Calculated properties

At the PBEsol level, monoclinic Pd2AsTe in P2_1/c shows a lowest optical phonon frequency at Γ (imaginary shown as negative) of 44.91 cm⁻¹.